rev-vdW-DF2//r²SCAN+rVV10 gives the removal of one surface atom as PdBr2(g) on initially unpassivated palladium (111) surface with bromine adsorbed to an areal density of 3.8 atoms/nm² (cell area 0.79 nm²) (remark: not checked against measurements; an upper bound; its electronic state is in doubt; r2SCAN+rVV10's magnetism here may be an artefact) a removal energy at the easiest site found, with any ligands taken from the surface of 5.67 eV.
DFT (r2SCAN) gives H diffusion along the symmetrical [11̄0] tilt boundary (Σ = 3, (111) boundary plane) in face-centred cubic Cu (remark: this method missed its lab check) an E(substitutional H) − E(most stable H state there) of 0.90 eV and an energy of interstitial H above the most favourable H configuration there of 0.00 eV.
G0W0@ωB97X-D3(BJ)//ωB97X-D3(BJ) predicts that gaseous SiF3(acac) (name: (acetylacetonato)trifluorosilane) (remark: not checked against measurements) has an IE of occupied level 20, numbered from the top with degenerate levels merged of 20.6 eV, an IE of occupied level 21, numbered from the top with degenerate levels merged of 21.1 eV, an IE of occupied level 22, numbered from the top with degenerate levels merged of 23.8 eV, an IE of occupied level 23, numbered from the top with degenerate levels merged of 25.1 eV, an IE of occupied level 24, numbered from the top with degenerate levels merged of 26.1 eV and an IE of occupied level 25, numbered from the top with degenerate levels merged of 32.8 eV.
ωB97X-D3(BJ) gives the product complex of the gas-phase protolysis Ir(CH3O)F5 + CH3OH → Ir(CH3O)2F4 + HF (quartet) a d(H–F) for the bond formed by the reaction of 0.94 Å and a bond order (Mayer) of the H–F bond formed on going from reactants to products of 0.92.
PBEsol (partly with r²SCAN force constants) + T-matrix and Boltzmann transport predicts that the Fᵢ defect in rhombohedral IGZO (#160) (ordered model, q = -1, n_def = 1×10²⁰ cm⁻³, without phonon-carrier scattering) (remark: the same calculation in r2SCAN missed its lab check on dopants that give free carriers; the defect's scattering is probably a little low; the real, disordered material conducts heat much less well) has an average defect scattering rate of 1 THz phonons from the force-constant difference alone of 0.51 ns⁻¹, an average defect scattering rate of 1.5 THz phonons from the force-constant difference alone of 2.7 ns⁻¹ and an average defect scattering rate of 2 THz phonons from the force-constant difference alone of 11 ns⁻¹.
r²SCAN+rVV10//rev-vdW-DF2 gives the reaction Al(Me-amd)I* → AlI* + Me-amd* on Al-terminated Ni2Al3(10-11) (Me-amd: N,N'-dimethylacetamidinate) (remark: the same calculation in rev-vdW-DF2 missed its lab check) a forward activation barrier from the adsorbed reactant of 0.84 eV.
B3LYP-D4/C-PCM with 12 explicit outer waters predicts that the [Bi(C₆H₄O₂)(OH)(H₂O)₂] species in an aqueous medium (roughly square pyramidal, singlet, ligand bound by 2 phenolic O; ligand, in any protonation state: catecholate) has a mean interatomic distance from Bi to the ligand's phenolic O of 2.245 Å, a mean bond length ⟨Bi–OH⟩ of 2.169 Å, a mean Bi–O(H2O) bond length of 2.615 Å, a hydrogen-bond number N_HB (donor: solute, acceptor: outer waters) of 5 and a number of H-bonds accepted by the solute from the outer waters of 6.
DFT (r2SCAN) gives an O atom (bonded to 2 In and 1 Ga; 3.44 Å from the defect) at interstitial H (charge +1; as a hydroxyl; nearest metals Zn at 2.4 Å, Zn at 2.5 Å, Zn at 2.7 Å, Zn at 2.8 Å and Ga at 3.1 Å) in In-Ga-Zn oxide (amorphous, 3:1:2 metal atomic ratio) (remark: not checked against measurements; a learned potential made the glass; without the cell's charged background, about 0.2 eV higher per unit of positive charge; with the core hole its sign may differ) an initial-state chemical shift of the O 1s binding energy from its mean in the defect-free film of -0.04 eV and an initial-state O 1s core-level binding energy shift relative to the same atom in the defect-free structure of 0.00 eV.
hybrid DFT (HSE06) predicts that interstitial H in Cu2O (Pn-3m) (net spin 1 μB at charge 0 and 0 μB at charge -1, in a metastable form at charge 0) (remark: such energies were too low in their lab check) has an E_em^vert (e⁻ capture, initial q = 0) of 0.77 eV, a vertical photoionisation energy for electron release from charge state -1 of 1.41 eV, a vertical emission energy for radiative hole capture at charge state -1 of 0.62 eV and a vertical photoionization energy for hole emission from charge state 0 of 1.27 eV.
HSE06+rVV10 on r²SCAN+rVV10 geometries predicts that single Pb atom on freestanding 1T-HfS₂ monolayer with two S vacancies at nearest sites on opposite faces (remark: not checked against measurements; assumes that the spin changes freely) has a through-plane migration barrier across the sheet from the landing site of 0.91 eV.
ωB97M-V/C-PCM//B3LYP-D4 predicts that wet-chemical Ge-Si bond oxidation in SiGe (Ge(SiH₃)₃-SiH₃ cluster) by aqueous H₂O₂ containing NH₃ (3 additional explicit water molecules, 1 M preassociated etchant, stepwise oxidation) (remark: this method missed its lab check) has a reactant-complex free energy at 25 °C, referenced to the free reactants of 38.7 kJ/mol, a G(TS1) − G(separated reactants) for Si–O formation at 25 °C of 67.3 kJ/mol, an IM1 Gibbs energy minus the sum of the isolated reactant Gibbs energies (bond unbroken, T = 25 °C) of 58.3 kJ/mol, a Gibbs energy of the Ge–Si cleavage transition state (TS2) at 25 °C measured from the reactants at infinite separation of 65.0 kJ/mol, a G(INT2) − G(separated reactants) at 25 °C (bond cleaved, no new bond in its place) of 40.3 kJ/mol and a Gibbs energy of the third transition state relative to the separated reactants (Ge-O forming and O-O breaking, 25 °C) of 70.2 kJ/mol.
ωB97X-D3(BJ) gives an intermediate in the gas-phase ligand-exchange reaction TiHI₃ + BH₃ → TiH₂I₂ + BH₂I (singlet state, old and new bonds both present) a molar entropy at 298 K and 1 bar referenced to the isolated reactants of -154.1 J/(mol K), a length of the additional Ti-B bond between the two reactants of 2.22 Å, a Mayer bond index of the additional Ti–B bond joining the two reactants of 0.51, a length of the additional Ti-H bond between the two reactants of 1.96 Å, a Mayer bond index of the additional Ti–H bond joining the two reactants of 0.24 and a Hirshfeld charge of the first reactant fragment of 0.10 e.
RPBE on r²SCAN geometries gives Cd diffusion via vacancies in hexagonal vanadium aluminium carbide (#194) (substituting for Al, as a complex with a vacant Al site) (remark: not checked against measurements) an E_b(solute–vacancy), with E_b > 0 for attraction of 0.04 eV.
ωB97M-V without VV10//ωB97X-D3(BJ) gives gaseous WCl4(OiPr)2 (name: tetrachlorodiisopropoxotungsten) a net dipole moment of 1.44 D.
r²SCAN with semicore states gives an O atom (bonded to 3 In at 2.09 to 2.15 Å) in amorphous In-Ga-Zn oxide (In:Ga:Zn = 3:1:1) (defect-free, quenched sample 5) (remark: such values missed their lab check; a learned potential made the glass) a ¹⁷O quadrupole coupling constant (C_Q) of 4.72 MHz.
DFT (PBEsol) gives Ga/P co-doped tetragonal Hf₀.₅Zr₀.₅O₂ (P42/nmc) with 3.12% Ga and 3.12% P on the cation sites (fully relaxed Hf₁₅Zr₁₅GaPO₆₄ supercell, one special quasi-random structure) (remark: not checked against measurements) a shortest axis of the pseudocubic unit cell of 5.052 Å, a length of the middle pseudocubic axis of 5.060 Å and a largest pseudocubic lattice parameter of 5.174 Å.
hybrid DFT (HSE06) gives N on O's site next to interstitial H in α-quartz GeO2 (P3121) (charge +1, spin 1/2, about C1 symmetry, nucleus: O with 2 Ge at 1.73 to 1.75 Å, 2.73 Å from the atom with the most spin) a ¹⁷O principal hyperfine coupling constant (smallest in magnitude) of -2.55 MHz, an intermediate-magnitude principal value of the ¹⁷O hyperfine tensor of -3.12 MHz, a ¹⁷O principal hyperfine coupling constant (largest in magnitude) of -18.5 MHz and an A_iso^core(¹⁷O) of 3.90 MHz.
ωB97M-V/SMD//B3LYP-D4 gives hydrolysis of the Si–O bond in the SiO₂ cluster model SiF₃-OSi(OH)₃ by H2O in aqueous solution (no additional explicit H2O molecules, 1 mol/L etchant, associative route) (remark: this method missed its lab check) a free energy of activation ΔG_act (25 °C, max. rise from reactants or any prior minimum) of 115.4 kJ/mol and a log10 of the reaction rate per bond in 1/s from the Eyring equation for pure water at 25 °C of -7.4.
hybrid DFT (HSE06) predicts that N_O near the a-Al₂O₃/a-InGaZn₄O₇ interface (at a depth of 2.2 Å in amorphous InGaZn₄O₇ from interface 1, 4-fold coordinated by Zn) (remark: one site in one model) has a total spin magnetization in charge state +5 of 0.00 μB, a shortest bond length of the N atom, to O, charge state +5 of 1.232 Å and a partial charge of the nitrogen atom from intrinsic atomic orbitals, charge state +5 of 0.25 e.
HISS gives the Hᵢ-Si_N associate in β-trisilicon tetranitride (#176) (N site surrounded by 3 Si atoms averaging 1.74 Å away, m_tot(q = -1) = 1 μB, m_tot(q = -2) = 0 μB, q = -1 not in its ground-state configuration) (remark: one charge is never the lowest (negative U); the pair isn't bound at some charges; such barriers missed their lab check, and real ones can be far lower) a classical electron capture barrier at charge -1 from the configuration coordinate diagram of 0.20 eV, a Marcus-theory energy barrier to electron capture, initial charge -1 of 0.30 eV and a Marcus activation energy for hole capture by the defect in charge state -2 of 1.41 eV.
B3LYP-D4/C-PCM gives the first transition state in the aqueous cleavage of the Si-C bond of Si(OH)3-CH2F (a cluster model of a low-k film, as made or after a plasma) by F⁻ (3 further explicit waters, etchant at 1 mol/L, associative path; at this point: Si-F forms) an internuclear distance of the scissile Si–C bond to the leaving group of 1.893 Å, an imaginary-mode frequency ν_i (magnitude) of 109 cm-1, a Si···F distance for the bond being formed of 2.253 Å and a ∠(forming bond, bond to LG) of 78 deg.
DFT (r2SCAN) predicts that interstitial H in amorphous In-Al-Zn oxide (In:Al:Zn = 3:1:2) (154-atom sample no. 5, Fermi level at the conduction band minimum, against ½H2) (remark: a learned potential made the glass; not checked against measurements) has a defect formation energy at the lowest-energy site, q = +1 of -1.20 eV and a ΔE_f(q = -1) at the lowest-energy site, with q = -1 limited to the hydride of 0.98 eV.
HISS gives a Ga dangling bond (backed by three N) near the interface of SiO2 on the polar faces of GaN (0.7 Å into the GaN from interface 1, the Ga face, (0001), of GaN against SiO2, total charge 0, reaction: Ga• + NH3 → Ga-NH2 + H) (remark: one path at one site in one model; the dangling bond's spin starts on another atom; the released atom ends up bonded, not free; only one step of a longer route, starting from an intermediate; not checked against measurements) a forward barrier height of 1.52 eV, a backward barrier of 0.36 eV and a total-energy change from initial to final state of 1.16 eV.
HSE06 on r²SCAN geometries gives an extra Co atom in amorphous Zr2Al2O7 (charge +3, Fermi level at mid-gap, mean over cells' lowest sites) (remark: not checked against measurements; a learned potential made the glass) a solution energy relative to a free cobalt atom of -2.23 eV.